DFT results

Compound & Case & Method & Remark & Result \\
\hline
gas-phase protolysis Cu(dmap)2 + HN(CH3)2 → Cu(N(CH3)2)(dmap) + Hdmap & Hdmap: 1-dimethylamino-2-propanol, dmap: 1-dimethylamino-2-propoxide & r²SCAN-D4//ωB97X-D3(BJ) & the same calculation in ωB97M-V missed its lab check on transition metals' reaction enthalpies & enthalpy change of the reaction at 298 K 84.0 kJ mol⁻¹ \\
gas-phase protolysis SiH(N(CH3)2)3 + HCl → SiCl(N(CH3)2)3 + H2 & - & ωB97M-V//ωB97X-D3(BJ) & - & enthalpy change of the reaction at 298 K -108.4 kJ mol⁻¹; Δ$_{r}$G(100 °C, 1 bar) -101.0 kJ mol⁻¹; Δ$_{r}$G(200 °C, 1 bar) -99.1 kJ mol⁻¹; Δ$_{r}$G(300 °C, 1 bar) -97.5 kJ mol⁻¹; Δ$_{r}$G(400 °C, 1 bar) -96.0 kJ mol⁻¹ \\
gas-phase oxidative addition Rh(MeCp) + SiH4 → RhH(MeCp)(SiH3) & - & ωB97M-V//ωB97X-D3(BJ) & this method missed its lab check on transition metals' reaction enthalpies; a species has a lower isomer & enthalpy change of the reaction at 298 K -160.7 kJ mol⁻¹; Δ$_{r}$G(100 °C, 1 bar) -103.0 kJ mol⁻¹; Δ$_{r}$G(200 °C, 1 bar) -87.2 kJ mol⁻¹; Δ$_{r}$G(300 °C, 1 bar) -71.6 kJ mol⁻¹; Δ$_{r}$G(400 °C, 1 bar) -56.1 kJ mol⁻¹ \\
the gas-phase protolysis Ti(OH)Cl3 + H2O → Ti(OH)2Cl2 + HCl & - & ωB97M-V//ωB97X-D3(BJ) & this method missed its lab check on transition metals' reaction enthalpies & enthalpy change of the reaction at 298 K 9.0 kJ mol⁻¹; Δ$_{r}$G(100 °C, 1 bar) 16.7 kJ mol⁻¹; Δ$_{r}$G(200 °C, 1 bar) 18.1 kJ mol⁻¹; Δ$_{r}$G(300 °C, 1 bar) 19.3 kJ mol⁻¹; Δ$_{r}$G(400 °C, 1 bar) 20.3 kJ mol⁻¹ \\